Task: estimate the LAK on r2SCAN geometries result for an O atom (bonded to 2 Ga and 1 Zn; 3.16 Å from the defect) at interstitial H (charge -1; as a hydroxyl; nearest metals Zn at 2.4 Å, Zn at 2.6 Å, In at 2.8 Å, In at 2.8 Å and In at 2.9 Å) in InGaZnO4 in the amorphous phase (remark: such values missed their lab check; a learned potential made the glass; it may ionize in a larger cell; metals trap two of the electrons, and in HSE06 such forms are almost never as stable as charge +1; the sign means little, as η is near 1).
Answer: C_Q(¹⁷O) -4.94 MHz

Q: What does CCSD(T)//ωB97X-D3(BJ) give for the bimolecular gas-phase addition step HCl + WO2Cl2 → WO(OH)Cl3 (remark: not checked against measurements)?
A: The molar reaction enthalpy Δ_rH at T = 298 K is -20.1 kJ/mol.

Q: What does ωB97M-V//r2SCAN+rVV10 with a CCSD(T) cluster correction give for the reaction H2(g) + Cl* → H* + HCl(g) (exchange with a surface group; the two bonds swap partners) at a surface Si atom on chlorine-passivated silicon (001) 2×1 surface at −1.5% strain parallel to the surface (2.29 nm² simulation cell) (remark: not checked against measurements)?
A: The surface reaction barrier from the adsorbed reactant, E_act is 2.24 eV, the apparent barrier referenced to separated reactants is 2.20 eV and the reverse activation energy from the adsorbed products is 1.65 eV.

Task: estimate the ωB97M-V//r2SCAN+rVV10 result for CF3COOH adsorbed on OH-terminated amorphous HfO2 (6.7 OH nm⁻²) (molecularly adsorbed at 0.84 per nm²) (remark: not checked against measurements; one small patch, and a learned potential made the glass; at best metastable, as a reacted form is lower in r2SCAN+rVV10; a bond of the surface opens).
Answer: adsorption energy E_ads (negative = exothermic) -1.21 eV

Q: What does B2GP-PLYP-D3(BJ)//ωB97X-D3(BJ) give for the gas-phase EI fragmentation As(CF3)2 + e⁻ → [As(CF3)]⁺ (rearrangement ion) + CF3 + 2e⁻ (remark: not checked against measurements)?
A: The 0 K thermochemical threshold energy is 10.99 eV.

Q: What does transition-state theory on optB88-vdW//r2SCAN+rVV10 give for bis(dimethylamino)dimethylsilane adsorbed on amorphous Al2O3 with 7.2 OH per nm² (1.11 nm² cell, gas at 10 Pa) (remark: not checked against measurements; one patch of a glass that a learned potential made; the slab has a lower form)?
A: The log10(θ) at adsorption-desorption equilibrium for the intact molecule, 250 °C, reactions ignored is -3.1.

Q: What does transition-state theory on optB88-vdW//r2SCAN+rVV10 give for the reaction SiPh(OMe)3 → C9H13O3Si* + H* (by C-H scission; SiPh(OMe)3 = trimethoxy(phenyl)silane) on bare W(110) (1.13 nm² cell, gas at 10 Pa) (remark: r2SCAN+rVV10 missed its lab check on sticking probabilities; crowded by its periodic images; with estimated vibrations)?
A: The Arrhenius activation energy E_a with the adsorbed state as initial state, T = 250 °C is 0.81 eV, the log10 of the rate constant from the adsorbed state in s⁻¹ at 250 °C is 5.5, the log k_b (base 10, backward reaction, s⁻¹) at 250 °C is 4.4 and the log10 of the reaction probability per surface collision at 250 °C is 0.0.

Task: estimate the PBE0-D3(BJ)//ωB97X-D3(BJ) result for the gas-phase ion-pair formation e⁻ + BMe(OH) → B(OH)⁺ + CH3⁻ + e⁻ (remark: not checked against measurements).
Answer: 0 K thermochemical threshold energy 12.18 eV